Computed values

Zr4CoPd [P4/mcc] by PET-OMat-S (machine-learned potential) => shear modulus (Hill average) 17.10 GPa, Young's modulus (Hill average) 48.87 GPa, elastic constant C11 149.3 GPa, elastic constant C12 125.2 GPa, elastic constant C13 83.48 GPa, elastic constant C33 154.8 GPa
(010)-oriented Cd4ZnSeTe4 surface [Cm], d_slab = 6.7 Å by r2SCAN+D4 (remark: doubtful: it includes the strain energy of another functional's geometry) => surface energy 0.4 J/m2
In3GaPSb3 [R3m], (11-20) surface, 6.6 Å film by HISS => ionization energy 5.3 eV
SrMg2PtIn [I4mm], In-site Ag, substituted fraction x = 1/5 by r2SCAN+SOC (remark: doubtful: it includes the strain energy of another functional's geometry) => substitution energy 0.3 eV
ordered GaTe0.375Se0.625 [Cm], nanosheet, 1-layer-thick film by LDA => calculated smallest direct gap 1.355 eV
stannite copper cobalt tin selenide, Cu-site Zn, substituted fraction x = 1/8 by MACE-MPA-0 (machine-learned potential) => substitution energy -0.7 eV
(110)-oriented ordered HgS0.5Te0.5 surface [I-42d], d_slab = 4.4 Å by PBEsol+D3(BJ) (remark: doubtful: it includes the strain energy of another functional's geometry) => surface energy 0.4 J/m2
SrSbAsO6 [P312], neutral F interstitial, 27-atom supercell, elemental reference states by PBEsol => defect formation energy 0.1 eV